PBEsol on r2SCAN geometries run on Al3Sc (space group Pm-3m, #221), point defect Au_Sc, Δμi ≤ 0 and vacancy E_f ≥ 0 as the only bounds on the rich limits, no limits from other compounds (remark: not checked against measurements) finished: solution energy of Au under Al-rich conditions, relative to bulk Au = 0.50 eV, solution energy of Au under Sc-rich conditions, relative to bulk Au = 2.39 eV